P-6m2 WC(11-20) on P63/mmc MnTe(10-12) was studied in r2SCAN+rVV10, where its shortest distance across equals 1.91 Å and its interface dipole equals 0.18 eV.
indium fluoride (11-20) covered by trinickel diselenide (10-11) was studied in r2SCAN+rVV10, where its shortest distance across equals 1.96 Å and its interface dipole equals -1.43 eV.